1. lithium borocarbide in P6_3/mmc: DFT (r2SCAN) first moment of the normalized lithium partial phonon density of states 387 cm-1, first moment of the normalized boron partial phonon density of states 796 cm-1, first moment of the normalized carbon partial phonon density of states 727 cm-1
2. cubic potassium tantalum oxide: DFT (r2SCAN) distance between the nearest tantalum and oxygen atoms 2.00 angstrom, distance between the nearest potassium and oxygen atoms 2.82 angstrom
3. manganese metavanadate in C2/c: r2SCAN+U (remark: without LO-TO splitting) maximum zone-center phonon frequency (no LO-TO splitting) 949 cm-1
4. FeMg14O16Sr in Pmmm: r2SCAN+U rms displacement of Fe along the a axis at 298 K 0.062 angstrom, r.m.s. amplitude of vibration of iron parallel to the b axis at 298 K 0.056 angstrom, square root of the c-axis mean-square displacement (MSD) of Fe at 298 K 0.071 angstrom, rms displacement of O along the a axis at 298 K 0.072 angstrom, r.m.s. amplitude of vibration of oxygen parallel to the b axis at 298 K 0.075 angstrom, square root of the c-axis mean-square displacement (MSD) of O at 298 K 0.081 angstrom
5. terbium oxytelluride in I4/mmm: hybrid DFT (HSE06) electronic dielectric constant 6.16, index of refraction 2.48, double refraction 0.299, reflectivity below the band gap 0.181, electronic polarizability αe 14.6 Å³ per formula unit
6. Ca4N2S in Cmcm, p-type carriers: r2SCAN + SOC Seebeck coefficient S at T = 600 K and doping concentration 1e+18 cm⁻³ 687 uV/K, Seebeck coefficient S at T = 600 K and doping concentration 1e+19 cm⁻³ 489 uV/K, Seebeck coefficient S at T = 600 K and doping concentration 1e+20 cm⁻³ 294 uV/K, Seebeck coefficient S at T = 600 K and doping concentration 1e+21 cm⁻³ 119 uV/K
7. rock-salt silver(I) chloride: DFT (r2SCAN) ω_max 196 cm-1, frequency of the highest longitudinal optical (LO) mode at the Γ point 180 cm-1, average phonon frequency ⟨ω⟩ 99 cm-1, ΘD from the first moment of the phonon DOS 189 K, widest gap in the phonon density of states 0 cm-1, zero-point energy 18.3 meV/atom [measured: zone-centre LO phonon 196 cm⁻¹ (NaCl type), Debye temperature 180 K (calorimetric, Debye fit near T = 0.3 theta)]
8. PbB2O3F2 in P31m: DFT (r2SCAN) largest linear electro-optic coefficient 5.21 pm/V, maximum electro-optic figure of merit n³r 30.6 pm/V, largest electro-optic n³r normalised to the permittivity along the field 2.78 pm/V
9. H14SiC4N2F6 in P-1: r2SCAN+rVV10 (remark: without LO-TO splitting) maximum zone-center phonon frequency (no LO-TO splitting) 3438 cm-1
10. barium metatantalate in P-31m, p-type carriers: r2SCAN + SOC Seebeck coefficient S at T = 300 K and doping concentration 1e+18 cm⁻³ 517 uV/K, Seebeck coefficient S at T = 300 K and doping concentration 1e+19 cm⁻³ 321 uV/K, Seebeck coefficient S at T = 300 K and doping concentration 1e+20 cm⁻³ 145 uV/K, Seebeck coefficient S at T = 300 K and doping concentration 1e+21 cm⁻³ 80 uV/K
11. Ga2MgS2Se2 in R-3m: r2SCAN+rVV10 square root of the per-axis mean-square displacement (MSD) of Mg at 0 K 0.060 angstrom, square root of the per-axis mean-square displacement (MSD) of Ga at 0 K 0.044 angstrom, square root of the per-axis mean-square displacement (MSD) of Se at 0 K 0.042 angstrom, square root of the per-axis mean-square displacement (MSD) of S at 0 K 0.053 angstrom
12. Ag2Ga2SSe3 in C2: DFT (r2SCAN) (remark: signs depend on the cell's orientation) piezoelectric constant e34 0.09 C/m², piezoelectric constant e36 0.15 C/m²